Relaxed structures from a DFT study of Cu on Al's site in GaAlSb2 (P-4m2)

They can include metastable forms and reference structures, such as a clean host or a free molecule. Learned potentials proposed many of the starting structures, and made any amorphous part.

A periodic cell (Al11CuGa12Sb24, charge -1, net moment 1 μB), relaxed in HSE06:
48
Lattice="-4.3383 -8.6766 -6.1288 4.3383 -8.6766 6.1288 -8.6766 4.3383 6.1288" pbc="T T T"
Al -2.175 -10.789 -3.051
Al -6.485 -6.506 -3.114
Sb -2.182 -8.559 -1.576
Sb -2.176 -4.448 -1.576
Sb -2.182 -13.002 -1.538
Sb -6.507 -8.656 -1.526
Sb -6.505 -4.351 -1.535
Ga -0.019 -17.295 0.016
Ga -0.025 -13.077 0.017
Ga -4.303 -8.683 -0.019
Ga -0.052 -8.69 -0.031
Ga -8.655 -4.279 0.02
Ga -4.304 -4.327 -0.029
Ga -0.048 -4.321 -0.028
Sb -4.344 -10.851 1.53
Sb -0.006 -10.867 1.509
Sb -8.683 -6.488 1.528
Sb -4.353 -6.503 1.521
Sb -0.006 -6.508 1.509
Sb -4.332 -2.161 1.525
Sb -0.001 -2.146 1.522
Sb 0.084 -15.185 1.606
Sb -8.77 -2.165 1.606
Al -2.177 -6.503 3.048
Al 2.153 -6.505 3.047
Cu -10.847 -2.17 3.045
Al -6.536 -2.163 3.011
Al -2.163 -10.858 3.059
Al 2.155 -10.9 3.067
Al -6.511 -10.846 3.075
Al -6.513 -6.508 3.071
Al -2.167 -2.15 3.065
Sb -6.507 -13.014 4.619
Sb -6.515 -8.679 4.614
Sb -2.179 -8.675 4.583
Sb 2.164 -8.692 4.588
Sb -6.526 -4.322 4.59
Sb -2.187 -4.335 4.592
Sb -6.523 -0.005 4.594
Ga -4.329 -8.735 6.146
Ga -0.01 -8.675 6.112
Ga -4.362 -4.341 6.124
Ga -0.014 -4.338 6.123
Ga -4.348 0.015 6.119
Sb -4.351 -6.524 7.65
Sb -0.016 -6.508 7.655
Sb -4.341 -2.164 7.653
Al -2.186 -6.502 9.197

A periodic cell (Al11CuGa12Sb24, charge -2), relaxed in HSE06:
48
Lattice="-4.3383 -8.6766 -6.1288 4.3383 -8.6766 6.1288 -8.6766 4.3383 6.1288" pbc="T T T"
Al -6.466 -6.504 -3.11
Al -2.168 -10.815 -3.013
Sb -2.171 -8.587 -1.614
Sb -2.165 -4.43 -1.613
Sb -2.172 -13.021 -1.533
Sb -6.494 -8.658 -1.525
Sb -6.493 -4.354 -1.53
Ga -0.02 -17.291 0.042
Ga -0.021 -13.082 0.043
Ga -8.679 -8.659 -0.006
Ga -4.272 -8.692 -0.028
Ga -0.069 -8.705 -0.032
Ga -8.646 -4.278 0.035
Ga -4.273 -4.315 -0.038
Ga -0.069 -4.302 -0.024
Sb 0.012 -10.861 1.521
Sb -4.342 -10.849 1.536
Sb -8.682 -6.496 1.533
Sb -4.336 -6.503 1.504
Sb -0.002 -6.507 1.488
Sb -4.332 -2.164 1.531
Sb 0.019 -2.153 1.531
Sb 0.105 -15.189 1.608
Sb -8.77 -2.169 1.604
Al -2.164 -6.506 3.044
Al -6.539 -2.161 3.02
Al -6.509 -10.85 3.087
Al -2.155 -10.862 3.066
Al 2.158 -10.879 3.113
Al -6.499 -6.511 3.065
Al 2.149 -6.507 3.054
Cu -10.841 -2.171 3.069
Al -2.156 -2.146 3.065
Sb -6.505 -13.017 4.627
Sb -6.511 -8.675 4.616
Sb -2.173 -8.673 4.587
Sb 2.171 -8.673 4.59
Sb -6.526 -4.326 4.59
Sb -2.178 -4.335 4.59
Sb -6.526 -0.007 4.601
Ga -0.001 -8.673 6.125
Ga -4.357 -4.347 6.129
Ga -0.005 -4.342 6.133
Ga -4.324 -8.737 6.165
Sb -4.355 -6.519 7.658
Sb -0.012 -6.509 7.666
Sb -4.338 -2.165 7.653
Al -2.187 -6.502 9.208

A periodic cell (Al11CuGa12Sb24, charge +2), relaxed in HSE06 with forces of up to 0.11 eV/Å left:
48
Lattice="-4.3383 -8.6766 -6.1288 4.3383 -8.6766 6.1288 -8.6766 4.3383 6.1288" pbc="T T T"
Ga -4.339 -8.623 -6.066
Al -6.574 -6.487 -3.07
Sb -6.504 -8.683 -1.564
Sb -2.155 -8.649 -1.648
Sb -2.162 -4.405 -1.639
Sb -2.161 -13.032 -1.484
Sb -6.547 -4.306 -1.488
Ga -4.314 -8.674 -0.083
Ga -4.321 -4.386 -0.074
Ga 0 -13.024 0.051
Ga -8.707 -4.314 0.08
Sb -4.331 -10.835 1.505
Sb -8.646 -6.54 1.531
Sb -4.333 -6.538 1.502
Sb -0.018 -6.537 1.527
Sb -4.278 -2.192 1.484
Sb 0.008 -2.19 1.492
Sb -0.028 -10.832 1.552
Sb 0.04 -15.15 1.719
Sb -8.699 -2.156 1.72
Al -10.834 -6.557 3.019
Cu -10.843 -2.189 3.046
Al -6.425 -2.208 3.038
Al -2.139 -2.196 3.036
Al -6.49 -10.816 3.07
Al -2.201 -10.811 3.08
Al 2.147 -10.79 3.073
Al -6.488 -6.525 3.072
Al -2.187 -6.52 3.062
Sb -6.479 -4.36 4.616
Sb -2.171 -4.35 4.596
Sb -6.477 -0.021 4.596
Sb -6.508 -12.964 4.664
Sb -6.495 -8.687 4.667
Sb -2.203 -8.674 4.66
Sb 2.159 -8.632 4.673
Ga -8.683 -0.057 6.047
Ga -0.025 -8.658 6.149
Ga -8.703 -4.335 6.053
Ga -4.319 -4.334 6.13
Ga -0.015 -4.331 6.116
Ga -4.312 -0.034 6.108
Ga -4.356 -8.678 6.224
Sb -4.342 -6.482 7.716
Sb -0.053 -6.482 7.681
Sb -4.325 -2.177 7.678
Al -6.512 -2.164 9.168
Al -2.187 -6.482 9.25

A periodic cell (Al11CuGa12Sb24), relaxed in HSE06:
48
Lattice="-4.3383 -8.6766 -6.1288 4.3383 -8.6766 6.1288 -8.6766 4.3383 6.1288" pbc="T T T"
Al -2.166 -10.771 -3.057
Al -6.486 -6.514 -3.109
Sb -2.174 -12.992 -1.522
Sb -6.504 -8.657 -1.509
Sb -2.175 -8.541 -1.531
Sb -2.169 -4.465 -1.53
Sb -6.5 -4.355 -1.523
Ga -0.004 -17.301 0.011
Ga -0.015 -13.078 0.016
Ga -8.679 -8.667 0.001
Ga -4.309 -8.678 -0.001
Ga -0.029 -8.678 -0.011
Ga -8.647 -4.283 0.02
Ga -4.311 -4.34 -0.013
Ga -0.02 -4.333 -0.014
Sb -4.333 -10.858 1.54
Sb 0 -10.875 1.521
Sb -8.673 -6.484 1.546
Sb 0.005 -6.507 1.545
Sb -4.324 -2.162 1.538
Sb -0.001 -2.141 1.539
Sb 0.088 -15.188 1.629
Sb -4.356 -6.506 1.551
Sb -8.766 -2.168 1.632
Cu -10.844 -2.168 3.049
Al -6.526 -2.17 3.019
Al -2.155 -10.861 3.064
Al -6.499 -10.848 3.078
Al -6.512 -6.509 3.094
Al -2.175 -6.504 3.063
Al -2.165 -2.155 3.077
Sb -6.495 -13.017 4.629
Sb -6.508 -8.69 4.631
Sb -2.172 -8.683 4.595
Sb 2.174 -8.706 4.604
Sb -6.518 -4.322 4.612
Sb -2.182 -4.338 4.609
Sb -6.508 -0.007 4.609
Ga -4.32 -8.741 6.144
Ga -0.002 -8.683 6.112
Ga -4.353 -4.342 6.132
Ga -0.008 -4.339 6.124
Sb -4.338 -6.535 7.661
Sb -0.008 -6.513 7.662
Sb -4.331 -2.168 7.67
Al -6.508 -6.582 9.186
Al -2.173 -6.508 9.199
Al -6.506 -2.167 9.188

A periodic cell (Al11CuGa12Sb24, charge +1, net moment 3 μB), relaxed in HSE06:
48
Lattice="-4.3383 -8.6766 -6.1288 4.3383 -8.6766 6.1288 -8.6766 4.3383 6.1288" pbc="T T T"
Al -6.476 -6.496 -3.045
Cu -2.161 -6.511 -3.012
Sb -2.157 -8.642 -1.595
Sb -2.193 -4.385 -1.582
Sb -2.165 -13.021 -1.5
Sb -6.496 -8.672 -1.525
Sb -6.518 -4.321 -1.499
Ga -4.34 -13.012 0.005
Ga 0.013 -13.009 0.019
Ga -4.306 -8.681 -0.029
Ga -0.024 -8.691 -0.03
Ga -0.032 -4.359 -0.026
Ga -12.99 -4.321 0.029
Ga -8.7 -4.338 0.027
Ga -4.327 -4.337 -0.01
Sb -4.329 -10.842 1.529
Sb -8.674 -6.523 1.53
Sb -4.326 -6.514 1.515
Sb -0.004 -6.527 1.528
Sb -4.356 -2.169 1.538
Sb -0.011 -2.171 1.528
Sb 0.1 -15.16 1.598
Sb 0.004 -10.839 1.555
Sb -8.78 -2.18 1.589
Al -6.503 -10.837 3.065
Al -2.174 -10.837 3.08
Al 2.179 -10.833 3.085
Al -10.846 -6.524 3.058
Al -6.497 -6.512 3.055
Al -2.17 -6.512 3.069
Al -6.543 -2.181 3.075
Al -2.176 -2.169 3.07
Sb -6.505 -13.007 4.605
Sb -6.502 -8.673 4.612
Sb -2.181 -8.676 4.629
Sb 2.175 -8.655 4.643
Sb -6.504 -4.352 4.609
Sb -2.171 -4.34 4.603
Sb -6.518 -0.004 4.609
Ga -0.004 -8.678 6.14
Ga -4.331 -4.344 6.133
Ga -4.336 -0.015 6.121
Ga -4.356 -8.69 6.162
Sb -4.331 -6.508 7.676
Sb 0.019 -6.502 7.663
Sb -4.336 -2.172 7.66
Al -2.154 -6.511 9.205
Al -6.505 -2.166 9.184

A periodic cell (Al11CuGa12Sb24, charge +1, net moment 1 μB), relaxed in HSE06 with forces of up to 0.10 eV/Å left:
48
Lattice="-4.3383 -8.6766 -6.1288 4.3383 -8.6766 6.1288 -8.6766 4.3383 6.1288" pbc="T T T"
Al -6.523 -6.498 -3.102
Cu -2.183 -6.513 -3.074
Sb -2.142 -8.598 -1.574
Sb -2.15 -4.429 -1.564
Sb -2.17 -13.013 -1.512
Sb -6.498 -8.664 -1.538
Sb -6.522 -4.333 -1.506
Ga -0.014 -17.299 0.027
Ga -0.017 -13.057 0.024
Ga -4.306 -8.665 -0.043
Ga -4.316 -4.356 -0.038
Ga -8.689 -4.305 0.041
Sb -0.011 -10.867 1.539
Sb -4.33 -10.842 1.519
Sb -8.662 -6.513 1.536
Sb -4.34 -6.517 1.532
Sb -0.005 -6.521 1.541
Sb -4.305 -2.176 1.524
Sb 0.013 -2.152 1.525
Sb 0.062 -15.171 1.654
Sb -8.727 -2.17 1.668
Al -10.833 -6.487 3.05
Al -6.483 -2.186 3.039
Al 2.158 -10.866 3.064
Al -6.497 -10.834 3.064
Al -2.177 -10.837 3.072
Al -6.503 -6.516 3.08
Al -2.177 -6.512 3.07
Al -2.147 -2.171 3.06
Sb -6.513 -12.992 4.639
Sb -6.51 -8.693 4.641
Sb -2.191 -8.684 4.632
Sb 2.16 -8.675 4.629
Sb -6.498 -4.343 4.616
Sb -2.172 -4.341 4.603
Sb -6.498 -0.009 4.608
Ga -0.013 -8.674 6.132
Ga -8.693 -4.343 6.103
Ga -4.334 -4.342 6.128
Ga -0.007 -4.335 6.122
Ga -8.686 -0.015 6.1
Ga -4.326 -0.009 6.114
Ga -4.354 -8.708 6.179
Sb -4.345 -6.511 7.685
Sb -0.028 -6.499 7.671
Sb -4.33 -2.174 7.665
Al -2.181 -6.499 9.216
Al -6.508 -2.168 9.175

A periodic cell (Al11CuGa12Sb24, charge +1, net moment 1 μB), relaxed in DD-RSH-CAM with forces of up to 0.15 eV/Å left:
48
Lattice="-4.3383 -8.6766 -6.1288 4.3383 -8.6766 6.1288 -8.6766 4.3383 6.1288" pbc="T T T"
Al -6.536 -6.5 -3.098
Sb -2.159 -8.612 -1.595
Sb -2.16 -4.418 -1.588
Sb -2.169 -13.016 -1.513
Sb -6.504 -8.667 -1.544
Sb -6.524 -4.335 -1.513
Ga -0.009 -17.296 0.035
Ga -0.013 -13.057 0.031
Ga -4.311 -8.676 -0.044
Ga -0.029 -8.679 -0.038
Ga -4.313 -4.36 -0.045
Ga -8.677 -4.298 0.048
Sb -0.013 -10.859 1.543
Sb -4.332 -10.847 1.528
Sb -8.661 -6.513 1.545
Sb -4.346 -6.522 1.533
Sb -0.006 -6.522 1.543
Sb -4.296 -2.178 1.519
Sb 0.007 -2.162 1.523
Sb 0.056 -15.171 1.674
Sb -8.718 -2.163 1.679
Al -10.839 -6.502 3.048
Cu -10.845 -2.177 3.047
Al -6.468 -2.188 3.031
Al -6.493 -10.831 3.074
Al -2.178 -10.838 3.071
Al 2.157 -10.849 3.067
Al -6.502 -6.515 3.083
Al -2.181 -6.513 3.062
Al -2.148 -2.174 3.058
Sb -6.504 -12.991 4.641
Sb -6.503 -8.686 4.643
Sb -2.187 -8.68 4.622
Sb 2.165 -8.668 4.629
Sb -6.498 -4.34 4.612
Sb -2.175 -4.345 4.596
Sb -6.493 -0.015 4.601
Ga -0.012 -8.671 6.13
Ga -4.335 -4.336 6.131
Ga -0.01 -4.338 6.119
Ga -8.691 -0.02 6.087
Ga -4.326 -0.01 6.119
Ga -4.339 -8.708 6.184
Sb -4.342 -6.506 7.694
Sb -0.04 -6.499 7.678
Sb -4.327 -2.171 7.681
Al -2.185 -6.497 9.227
Al -6.509 -2.167 9.177

A periodic cell (Al11CuGa12Sb24, net moment 2 μB), relaxed in DD-RSH-CAM with forces of up to 0.14 eV/Å left:
48
Lattice="-4.3383 -8.6766 -6.1288 4.3383 -8.6766 6.1288 -8.6766 4.3383 6.1288" pbc="T T T"
Al -6.533 -6.495 -3.098
Sb -6.506 -8.667 -1.556
Sb -2.163 -8.628 -1.625
Sb -2.161 -4.4 -1.621
Sb -2.168 -13.024 -1.521
Sb -6.525 -4.332 -1.524
Ga -4.306 -8.679 -0.054
Ga -4.307 -4.353 -0.056
Ga -0.011 -17.295 0.046
Ga -0.012 -13.056 0.039
Ga -0.039 -8.685 -0.049
Ga -8.679 -4.296 0.052
Sb -4.336 -10.842 1.519
Sb -0.011 -10.85 1.533
Sb -8.663 -6.515 1.533
Sb -4.341 -6.519 1.51
Sb -0.01 -6.52 1.517
Sb -4.297 -2.179 1.506
Sb 0.012 -2.169 1.512
Sb 0.055 -15.171 1.659
Sb -8.714 -2.163 1.658
Cu -10.842 -2.176 3.049
Al -6.47 -2.182 3.027
Al -6.499 -10.831 3.074
Al -2.179 -10.837 3.068
Al 2.154 -10.832 3.076
Al -10.839 -6.516 3.056
Al -6.498 -6.514 3.071
Al -2.179 -6.51 3.053
Al -2.146 -2.17 3.051
Sb -6.507 -12.99 4.632
Sb -6.504 -8.68 4.63
Sb -2.188 -8.674 4.609
Sb 2.165 -8.657 4.62
Sb -6.5 -4.338 4.594
Sb -2.175 -4.341 4.583
Sb -6.497 -0.014 4.587
Ga -0.014 -8.668 6.131
Ga -4.338 -4.336 6.128
Ga -0.011 -4.338 6.121
Ga -8.703 -0.012 6.079
Ga -4.329 -0.006 6.117
Ga -4.34 -8.706 6.187
Sb -4.346 -6.5 7.682
Sb -0.041 -6.498 7.671
Sb -4.331 -2.169 7.668
Al -2.189 -6.492 9.226
Al -6.517 -2.166 9.173

A periodic cell (Al11CuGa12Sb24, charge -1, net moment 1 μB), relaxed in DD-RSH-CAM with forces of up to 0.12 eV/Å left:
48
Lattice="-4.3383 -8.6766 -6.1288 4.3383 -8.6766 6.1288 -8.6766 4.3383 6.1288" pbc="T T T"
Al -6.489 -6.507 -3.121
Al -2.173 -10.796 -3.048
Sb -2.182 -8.575 -1.577
Sb -2.176 -4.43 -1.577
Sb -2.183 -13.006 -1.546
Sb -6.506 -8.653 -1.531
Sb -6.503 -4.355 -1.543
Ga -0.023 -17.294 0.013
Ga -0.029 -13.08 0.015
Ga -4.302 -8.687 -0.017
Ga -0.053 -8.694 -0.029
Ga -8.65 -4.278 0.018
Ga -4.304 -4.323 -0.028
Ga -0.048 -4.316 -0.026
Sb -4.347 -10.853 1.54
Sb -0.005 -10.87 1.516
Sb -8.684 -6.487 1.534
Sb -4.355 -6.503 1.525
Sb -0.005 -6.507 1.512
Sb -4.328 -2.158 1.534
Sb 0.003 -2.143 1.53
Sb 0.077 -15.186 1.607
Sb -8.763 -2.165 1.609
Al -2.176 -6.501 3.044
Al 2.152 -6.505 3.044
Al -6.533 -2.163 3.008
Al -2.163 -10.859 3.059
Al 2.154 -10.894 3.07
Al -6.513 -10.847 3.079
Al -6.514 -6.507 3.072
Cu -10.847 -2.169 3.052
Al -2.162 -2.148 3.066
Sb -6.507 -13.017 4.616
Sb -6.515 -8.677 4.611
Sb -2.178 -8.673 4.573
Sb 2.162 -8.688 4.579
Sb -6.527 -4.32 4.585
Sb -2.187 -4.335 4.586
Sb -6.523 -0.006 4.59
Ga -4.324 -8.736 6.144
Ga -0.009 -8.675 6.111
Ga -4.362 -4.341 6.123
Ga -0.014 -4.339 6.122
Ga -4.348 0.015 6.118
Sb -4.354 -6.524 7.654
Sb -0.022 -6.509 7.662
Sb -4.34 -2.164 7.659
Al -2.19 -6.503 9.197

A periodic cell (Al11CuGa12Sb24, charge -2), relaxed in DD-RSH-CAM:
48
Lattice="-4.3383 -8.6766 -6.1288 4.3383 -8.6766 6.1288 -8.6766 4.3383 6.1288" pbc="T T T"
Al -6.472 -6.506 -3.114
Al -2.166 -10.82 -3.01
Sb -2.171 -8.599 -1.612
Sb -2.165 -4.417 -1.61
Sb -2.173 -13.025 -1.541
Sb -6.493 -8.656 -1.53
Sb -6.491 -4.357 -1.538
Ga -0.023 -17.293 0.039
Ga -0.024 -13.081 0.039
Ga -8.679 -8.659 -0.006
Ga -4.274 -8.696 -0.025
Ga -0.068 -8.709 -0.03
Ga -8.642 -4.28 0.032
Ga -4.274 -4.311 -0.034
Ga -0.068 -4.298 -0.021
Sb -4.344 -10.851 1.545
Sb 0.013 -10.863 1.528
Sb -8.682 -6.496 1.538
Sb -4.337 -6.503 1.508
Sb -0.002 -6.506 1.491
Sb -4.328 -2.162 1.54
Sb 0.022 -2.151 1.54
Sb 0.094 -15.189 1.606
Sb -8.758 -2.169 1.602
Al -2.163 -6.505 3.042
Al -6.536 -2.16 3.019
Al -6.511 -10.851 3.09
Al -2.155 -10.863 3.066
Al 2.158 -10.874 3.115
Al -6.499 -6.51 3.065
Al 2.149 -6.507 3.05
Cu -10.841 -2.171 3.069
Al -2.153 -2.145 3.066
Sb -6.506 -13.019 4.623
Sb -6.51 -8.673 4.612
Sb -2.171 -8.671 4.577
Sb 2.169 -8.669 4.582
Sb -6.526 -4.325 4.585
Sb -2.177 -4.335 4.584
Sb -6.526 -0.008 4.597
Ga -0.002 -8.673 6.125
Ga -4.356 -4.347 6.129
Ga -0.006 -4.342 6.133
Ga -4.319 -8.735 6.162
Sb -4.357 -6.518 7.663
Sb -0.017 -6.509 7.672
Sb -4.337 -2.165 7.658
Al -2.19 -6.503 9.209

A periodic cell (Al11CuGa12Sb24, charge +2), relaxed in DD-RSH-CAM with forces of up to 0.16 eV/Å left:
48
Lattice="-4.3383 -8.6766 -6.1288 4.3383 -8.6766 6.1288 -8.6766 4.3383 6.1288" pbc="T T T"
Ga -4.341 -8.618 -6.064
Al -6.576 -6.487 -3.076
Sb -2.156 -8.665 -1.652
Sb -6.504 -8.682 -1.572
Sb -2.164 -4.39 -1.64
Sb -2.161 -13.034 -1.492
Sb -6.548 -4.308 -1.496
Ga -4.313 -8.678 -0.083
Ga -4.321 -4.386 -0.074
Ga -0.003 -13.027 0.051
Ga -8.704 -4.313 0.08
Sb -4.333 -10.836 1.515
Sb -8.645 -6.541 1.535
Sb -4.335 -6.539 1.508
Sb -0.017 -6.538 1.531
Sb -4.272 -2.192 1.489
Sb 0.011 -2.189 1.495
Sb -0.027 -10.833 1.56
Sb 0.033 -15.148 1.722
Sb -8.689 -2.156 1.719
Al -10.833 -6.563 3.018
Al -6.421 -2.209 3.034
Al -2.135 -2.196 3.036
Al -6.491 -10.815 3.073
Al -2.201 -10.811 3.081
Al 2.145 -10.784 3.077
Al -6.489 -6.526 3.073
Al -2.187 -6.519 3.059
Cu -10.841 -2.189 3.052
Sb -6.479 -4.359 4.61
Sb -2.17 -4.35 4.589
Sb -6.475 -0.024 4.59
Sb -6.509 -12.964 4.66
Sb -6.495 -8.684 4.663
Sb -2.203 -8.671 4.652
Sb 2.159 -8.628 4.668
Ga -8.683 -0.056 6.048
Ga -0.025 -8.657 6.149
Ga -8.705 -4.34 6.054
Ga -4.319 -4.334 6.13
Ga -0.014 -4.33 6.115
Ga -4.31 -0.035 6.108
Ga -4.353 -8.679 6.224
Sb -4.344 -6.481 7.723
Sb -0.06 -6.48 7.688
Sb -4.325 -2.178 7.685
Al -6.513 -2.164 9.167
Al -2.191 -6.482 9.254

A periodic cell (Al11CuGa12Sb24), relaxed in DD-RSH-CAM with forces of up to 0.13 eV/Å left:
48
Lattice="-4.3383 -8.6766 -6.1288 4.3383 -8.6766 6.1288 -8.6766 4.3383 6.1288" pbc="T T T"
Al -2.166 -10.776 -3.055
Al -6.49 -6.515 -3.117
Sb -2.175 -12.994 -1.53
Sb -6.503 -8.654 -1.514
Sb -2.174 -8.559 -1.533
Sb -6.498 -4.36 -1.531
Sb -2.167 -4.446 -1.531
Ga -0.009 -17.298 0.009
Ga -0.02 -13.082 0.015
Ga -8.679 -8.666 0.001
Ga -4.309 -8.682 0.001
Ga -0.03 -8.682 -0.009
Ga -8.642 -4.28 0.018
Ga -4.311 -4.336 -0.012
Ga -0.019 -4.328 -0.011
Sb -4.335 -10.861 1.55
Sb 0.001 -10.879 1.528
Sb 0.007 -6.506 1.548
Sb -4.32 -2.158 1.547
Sb 0.002 -2.137 1.546
Sb 0.081 -15.189 1.632
Sb -8.674 -6.483 1.552
Sb -4.359 -6.506 1.556
Sb -8.76 -2.167 1.635
Al -6.523 -2.17 3.015
Al -2.154 -10.863 3.063
Al -6.5 -10.848 3.082
Al -6.514 -6.509 3.095
Al -2.174 -6.503 3.058
Cu -10.845 -2.167 3.057
Al -2.16 -2.153 3.078
Sb -6.495 -13.02 4.627
Sb -6.508 -8.688 4.629
Sb -2.17 -8.681 4.585
Sb 2.173 -8.704 4.594
Sb -6.519 -4.32 4.607
Sb -2.182 -4.338 4.603
Sb -6.508 -0.009 4.604
Ga -4.314 -8.744 6.142
Ga -0.001 -8.683 6.109
Ga -4.354 -4.342 6.132
Ga -0.007 -4.34 6.123
Sb -4.341 -6.535 7.666
Sb -0.015 -6.514 7.668
Sb -4.33 -2.168 7.677
Al -6.509 -6.577 9.188
Al -2.178 -6.509 9.199
Al -6.506 -2.167 9.187

A periodic cell (Al11CuGa12Sb24, charge +1, net moment 3 μB), relaxed in DD-RSH-CAM with forces of up to 0.14 eV/Å left:
48
Lattice="-4.3383 -8.6766 -6.1288 4.3383 -8.6766 6.1288 -8.6766 4.3383 6.1288" pbc="T T T"
Ga -4.316 -8.657 -6.098
Al -6.482 -6.497 -3.052
Cu -2.163 -6.51 -3.015
Sb -2.153 -8.651 -1.598
Sb -2.194 -4.376 -1.584
Sb -2.167 -13.022 -1.509
Sb -6.496 -8.669 -1.53
Sb -6.516 -4.325 -1.507
Ga -4.34 -13.013 0.006
Ga 0.008 -13.011 0.018
Ga -4.302 -8.684 -0.032
Ga -0.024 -8.697 -0.027
Ga -0.036 -4.355 -0.025
Ga -8.696 -4.336 0.026
Ga -4.326 -4.333 -0.008
Sb -4.332 -10.841 1.538
Sb -8.674 -6.522 1.536
Sb -4.326 -6.514 1.52
Sb -0.002 -6.526 1.531
Sb -4.351 -2.166 1.547
Sb -0.008 -2.169 1.535
Sb 0.086 -15.158 1.6
Sb 0.005 -10.841 1.565
Sb -8.766 -2.183 1.595
Al -6.505 -10.838 3.068
Al -2.175 -10.839 3.08
Al 2.18 -10.832 3.089
Al -10.844 -6.526 3.06
Al -6.497 -6.513 3.054
Al -2.168 -6.512 3.067
Al -6.538 -2.18 3.073
Al -2.171 -2.167 3.071
Sb -6.506 -13.01 4.601
Sb -6.503 -8.671 4.608
Sb -2.181 -8.675 4.62
Sb 2.175 -8.652 4.636
Sb -6.504 -4.351 4.604
Sb -2.171 -4.338 4.596
Sb -6.52 -0.005 4.605
Ga -0.003 -8.679 6.138
Ga -4.33 -4.345 6.133
Ga -4.335 -0.014 6.12
Ga -4.353 -8.695 6.163
Sb -4.334 -6.509 7.681
Sb 0.011 -6.503 7.668
Sb -4.336 -2.171 7.666
Al -2.158 -6.513 9.205
Al -6.506 -2.167 9.184

A periodic cell (Al11CuGa12Sb24, charge +1, net moment 1 μB), relaxed in DD-RSH-CAM with forces of up to 0.18 eV/Å left:
48
Lattice="-4.3383 -8.6766 -6.1288 4.3383 -8.6766 6.1288 -8.6766 4.3383 6.1288" pbc="T T T"
Al -6.507 -6.499 -3.11
Cu -2.16 -6.51 -3.026
Sb -2.144 -8.634 -1.574
Sb -2.166 -4.39 -1.557
Sb -2.168 -13.006 -1.523
Sb -6.5 -8.657 -1.547
Sb -6.523 -4.343 -1.518
Ga -0.003 -17.297 0.031
Ga -0.014 -13.059 0.023
Ga -4.308 -8.677 -0.041
Ga -0.02 -8.69 -0.021
Ga -8.688 -4.304 0.034
Ga -4.325 -4.34 -0.026
Ga -0.019 -4.345 -0.029
Sb -0.012 -10.873 1.546
Sb -4.329 -10.847 1.535
Sb -8.667 -6.514 1.53
Sb -4.334 -6.516 1.527
Sb -0.004 -6.516 1.539
Sb -4.306 -2.165 1.542
Sb 0.001 -2.147 1.529
Sb 0.075 -15.167 1.658
Sb -8.718 -2.172 1.659
Al -10.841 -6.497 3.04
Al -6.496 -2.186 3.04
Al 2.161 -10.856 3.062
Al -6.499 -10.835 3.072
Al -2.175 -10.839 3.078
Al -6.501 -6.51 3.062
Al -2.173 -6.509 3.066
Al -2.151 -2.168 3.066
Sb -6.512 -13.005 4.623
Sb -6.511 -8.677 4.625
Sb -2.185 -8.676 4.626
Sb 2.168 -8.679 4.626
Sb -6.505 -4.344 4.605
Sb -2.166 -4.341 4.601
Sb -6.506 -0.013 4.598
Ga -0.007 -8.671 6.137
Ga -4.336 -4.343 6.125
Ga 0 -4.341 6.128
Ga -4.33 -0.016 6.112
Ga -4.353 -8.713 6.172
Sb -4.348 -6.514 7.68
Sb -0.032 -6.501 7.689
Sb -4.331 -2.177 7.676
Al -2.188 -6.508 9.208
Al -6.51 -2.171 9.181
